{"formula": "Sm2Te2S", "sg": "Cmcm", "xc": "r²SCAN+rVV10", "electron density-of-states effective mass [m_e]": 0.47, "N_c at 300 K [cm^-3]": 8e+18, "spacing of the two lowest CBs [eV]": 0.64, "effective mass of holes [m_e]": 0.43, "DOS effective mass m*_DOS (holes) [m_e]": 0.42, "hole effective density of states (Nv) at 300 K [cm^-3]": 6.9e+18}
{"formula": "Ra2PoO4", "sg": "I4/mmm", "xc": "r²SCAN", "electron density-of-states effective mass [m_e]": 0.33, "N_c at 300 K [cm^-3]": 4.8e+18, "spacing of the two lowest CBs [eV]": 0.42, "effective mass of holes [m_e]": 0.14, "DOS effective mass m*_DOS (holes) [m_e]": 0.59, "hole effective density of states (Nv) at 300 K [cm^-3]": 1.1e+19}
{"formula": "Ag2NiScF7", "sg": "Imm2", "xc": "r²SCAN+U", "electron density-of-states effective mass [m_e]": 0.60, "N_c at 300 K [cm^-3]": 1.2e+19, "gap to the next-higher conduction band in the same spin channel [eV]": 1.76, "effective mass of holes [m_e]": 17, "DOS effective mass m*_DOS (holes) [m_e]": 12, "hole effective density of states (Nv) at 300 K [cm^-3]": 1.1e+21}
{"formula": "ZnCoRhO4", "sg": "Imma", "xc": "r²SCAN+U", "electron density-of-states effective mass [m_e]": 0.81, "N_c at 300 K [cm^-3]": 1.8e+19, "spacing of the two lowest CBs [eV]": 0.45, "effective mass of holes [m_e]": 1.9, "DOS effective mass m*_DOS (holes) [m_e]": 1.8, "hole effective density of states (Nv) at 300 K [cm^-3]": 6.3e+19}
{"formula": "K3HCl2", "sg": "Immm", "xc": "r²SCAN+rVV10", "electron density-of-states effective mass [m_e]": 2.7, "N_c at 300 K [cm^-3]": 1.1e+20, "spacing of the two lowest CBs [eV]": 0.53, "effective mass of holes [m_e]": 4.9, "DOS effective mass m*_DOS (holes) [m_e]": 7.4, "hole effective density of states (Nv) at 300 K [cm^-3]": 5.1e+20}
{"formula": "RbSmGeS4", "sg": "P2_1/m", "xc": "r²SCAN+rVV10", "electron density-of-states effective mass [m_e]": 1.8, "N_c at 300 K [cm^-3]": 5.9e+19, "spacing of the two lowest CBs [eV]": 0.42, "effective mass of holes [m_e]": 0.96, "DOS effective mass m*_DOS (holes) [m_e]": 2.1, "hole effective density of states (Nv) at 300 K [cm^-3]": 7.6e+19}
{"formula": "BaCr2H6", "sg": "Cmmm", "xc": "r²SCAN", "electron density-of-states effective mass [m_e]": 1.1, "N_c at 300 K [cm^-3]": 2.9e+19, "gap to the next-higher conduction band in the same spin channel [eV]": 0.58, "effective mass of holes [m_e]": 1.1, "DOS effective mass m*_DOS (holes) [m_e]": 1.1, "hole effective density of states (Nv) at 300 K [cm^-3]": 3e+19}
{"formula": "KTbCu2F8", "sg": "I422", "xc": "r²SCAN", "electron density-of-states effective mass [m_e]": 33, "N_c at 300 K [cm^-3]": 4.7e+21, "gap to the next-higher conduction band in the same spin channel [eV]": 0.00, "DOS effective mass m*_DOS (holes) [m_e]": 24, "hole effective density of states (Nv) at 300 K [cm^-3]": 3e+21, "splitting between the top valence band and the next same-spin band [eV]": 0.00}
{"formula": "KNpCl6", "sg": "R-3", "xc": "r²SCAN+rVV10", "electron density-of-states effective mass [m_e]": 8.8, "N_c at 300 K [cm^-3]": 6.6e+20, "gap to the next-higher conduction band in the same spin channel [eV]": 0.05, "DOS effective mass m*_DOS (holes) [m_e]": 21, "hole effective density of states (Nv) at 300 K [cm^-3]": 2.4e+21, "splitting between the top valence band and the next same-spin band [eV]": 0.28}
{"formula": "SrLa2Te4", "sg": "Cmcm", "xc": "r²SCAN+rVV10", "electron density-of-states effective mass [m_e]": 0.78, "N_c at 300 K [cm^-3]": 1.7e+19, "spacing of the two lowest CBs [eV]": 0.00, "effective mass of holes [m_e]": 0.87, "DOS effective mass m*_DOS (holes) [m_e]": 1.3, "hole effective density of states (Nv) at 300 K [cm^-3]": 3.8e+19}
{"formula": "Rb2TlTaS4", "sg": "I-4", "xc": "r²SCAN+rVV10", "electron density-of-states effective mass [m_e]": 1.9, "N_c at 300 K [cm^-3]": 6.5e+19, "spacing of the two lowest CBs [eV]": 0.92, "effective mass of holes [m_e]": 3.1, "DOS effective mass m*_DOS (holes) [m_e]": 5.2, "hole effective density of states (Nv) at 300 K [cm^-3]": 2.9e+20}
{"formula": "Rb2PaOCl5", "sg": "I4mm", "xc": "r²SCAN+rVV10", "electron density-of-states effective mass [m_e]": 27, "N_c at 300 K [cm^-3]": 3.6e+21, "spacing of the two lowest CBs [eV]": 0.20, "effective mass of holes [m_e]": 8.5, "DOS effective mass m*_DOS (holes) [m_e]": 13, "hole effective density of states (Nv) at 300 K [cm^-3]": 1.2e+21}